Computed values

With WC, we obtain for a Ti$_{3}$Pt$_{3}$Ge$_{2}$Si(100) slab in Imm2 (thickness t = 8.3 Å) (remark: doubtful: it includes the strain energy of another functional's geometry) a surface energy per unit area of 2.27 J/m^2.

With PBEsol, we obtain for an Au$_{3}$In$_{2}$Bi$_{2}$(110) slab in C2/m (thickness t = 12.2 Å) (remark: doubtful: the cells may differ in a second way, such as a distortion that only some of them made, so their differences needn't come from the stated change) a surface energy per unit area of 0.50 J/m^2.

With HSE06, we obtain for the (100) surface of YRhBi2 in P4/nmm (11.3 Å film) (remark: doubtful: it includes the strain energy of another functional's geometry) a surface energy per unit area of 0.66 J/m^2.

Calculations on a Sc$_{3}$SnO(100) slab in P4/mbm (thickness t = 12.3 Å) with PBEsol yield a surface energy per unit area of 1.36 J/m^2.

With PBEsol+D3(BJ), we obtain for the (010) surface of In2Ga3P2Sb3 in Cm (4.2 Å film) (remark: doubtful: it includes the strain energy of another functional's geometry) a surface energy per unit area of 0.69 J/m^2.

With PBEsol, we obtain for a Hf$_{4}$PdCu(110) slab in P4/mmm (thickness t = 9.0 Å) a surface energy per unit area of 2.05 J/m^2.

Calculations on a CaCoPdGe$_{2}$(100) slab in I-4m2 (thickness t = 8.1 Å) with r2SCAN (remark: doubtful: it includes the strain energy of another functional's geometry) yield a surface energy per unit area of 1.34 J/m^2.

With r2SCAN+SOC, we obtain for a CdZn$_{2}$Te$_{3}$(100) slab in Cmc2$_{1}$ (thickness t = 19.7 Å) (remark: doubtful: it includes the strain energy of another functional's geometry) a surface energy per unit area of 0.26 J/m^2.

Calculations on a Nb$_{3}$Mo$_{2}$Ru(010) slab in Cmmm (thickness t = 6.7 Å) with r2SCAN yield a surface energy per unit area of 2.73 J/m^2.

With PBEsol, we obtain for a Co$_{2}$Pt$_{6}$Ni(010) slab in Fmmm (thickness t = 11.2 Å) a surface energy per unit area of 1.99 J/m^2.

With EAM (force field), we obtain for an AgCu$_{3}$(101) slab in P4/nmm (thickness t = 8.0 Å) a surface energy per unit area of 1.28 J/m^2.

Calculations on a ZrIrPtZn(100) slab in I-4m2 (thickness t = 4.1 Å) with BLYP (remark: doubtful: it includes the strain energy of another functional's geometry) yield a surface energy per unit area of 1.58 J/m^2.

Calculations on a η-Ti$_{3}$N$_{2}$(11-20) slab (thickness t = 6.0 Å) with LDA (remark: doubtful: it includes the strain energy of another functional's geometry) yield a surface energy per unit area of 3.08 J/m^2.

With r2SCAN+SOC, we obtain for a Sc$_{2}$Zr$_{3}$Zn$_{2}$(11-20) slab in R3m (thickness t = 7.2 Å) (remark: doubtful: it includes the strain energy of another functional's geometry) a surface energy per unit area of 1.57 J/m^2.

With optPBE-vdW, we obtain for a CaScSe$_{2}$(110) slab in P4/mmm (thickness t = 8.4 Å) (remark: doubtful: it includes the strain energy of another functional's geometry) a surface energy per unit area of 0.49 J/m^2.

With SevenNet-l3i5 (machine-learned potential), we obtain for a Zr$_{2}$S$_{3}$(010) slab in C2/m (thickness t = 21.4 Å) a surface energy per unit area of 0.49 J/m^2.

With r2SCAN, we obtain for a PdAg$_{2}$GaF$_{6}$(110) slab in P-1 (thickness t = 9.7 Å) (remark: doubtful: the cells may differ in a second way, such as a distortion that only some of them made, so their differences needn't come from the stated change) a surface energy per unit area of 0.47 J/m^2.

Calculations on an YPd$_{7}$Si$_{2}$(100) slab in I4/mmm (thickness t = 8.0 Å) with r2SCAN+D3(BJ) (remark: doubtful: it includes the strain energy of another functional's geometry) yield a surface energy per unit area of 1.95 J/m^2.

With PBEsol, we obtain for a La$_{3}$NPBi(110) slab in P2$_{1}$/m (thickness t = 7.7 Å) a surface energy per unit area of 0.79 J/m^2.

Calculations on a Ni$_{5}$Ge(100) slab in Cmmm (thickness t = 5.3 Å) with PBEsol yield a surface energy per unit area of 2.32 J/m^2.

Calculations on a Pd$_{5}$Au$_{4}$Ag$_{2}$(100) slab in P-1 (thickness t = 14.3 Å) with SevenNet-l3i5 (machine-learned potential) yield a surface energy per unit area of 1.27 J/m^2.

Calculations on a Mg$_{3}$Y$_{3}$IrPt$_{2}$(10-10) slab in P-62m (thickness t = 18.9 Å) with r2SCAN yield a surface energy per unit area of 1.25 J/m^2.

With PBEsol, we obtain for a Nb$_{2}$MoGe$_{6}$(001) slab in C222 (thickness t = 13.4 Å) a surface energy per unit area of 1.83 J/m^2.

With r2SCAN+rVV10, we obtain for a tripotassium vanadate(100) slab in I-42m (thickness t = 11.1 Å) a surface energy per unit area of 0.32 J/m^2.

Calculations on the (101) surface of Y4Sc3 in I4/mmm (13.6 Å film) with optPBE-vdW (remark: doubtful: it includes the strain energy of another functional's geometry) yield a surface energy per unit area of 1.15 J/m^2.

Calculations on an ordered AlP$_{0.4}$Sb$_{0.6}$(100) slab in Imm2 (thickness t = 4.2 Å) with HSE06 yield a surface energy per unit area of 0.55 J/m^2.

Calculations on a Ti$_{4}$WGe$_{3}$(101) slab in I4/mcm (thickness t = 11.3 Å) with HSE06 (remark: doubtful: it includes the strain energy of another functional's geometry) yield a surface energy per unit area of 2.07 J/m^2.

With r2SCAN, we obtain for a Nb$_{4}$Mo(110) slab in I4/m (thickness t = 20.6 Å) a surface energy per unit area of 2.51 J/m^2.

Calculations on a Mn$_{2}$Fe(001) slab in C2/c (thickness t = 5.9 Å) with MACE-MPA-0 (machine-learned potential) yield a surface energy per unit area of 2.74 J/m^2.

With AM05, we obtain for the (11-20) surface of KScSeTe in R3m (8.2 Å film) (remark: doubtful: it includes the strain energy of another functional's geometry) a surface energy per unit area of 0.39 J/m^2.

With HISS+SOC, we obtain for a CsAu$_{2}$F$_{7}$(001) slab in C2/c (thickness t = 9.4 Å) (remark: doubtful: it includes the strain energy of another functional's geometry) a surface energy per unit area of 0.08 J/m^2.

With PBEsol, we obtain for a BaCaPt(100) slab in P4/nmm (thickness t = 11.8 Å) a surface energy per unit area of 0.48 J/m^2.